rock-salt GaN; LDA; calculated minimum direct band gap 2.945 eV [lab value: GaN (wurtzite, P63mc): band gap = 3.4 eV (at Γ)]
AgI (space group F-43m), -1.5% biaxial strain in the (001) plane; GW (G0W0 from PBE); calculated minimum direct band gap 2.304 eV [lab value: unstrained AgI (zincblende, F-43m): band gap = 2.8 eV]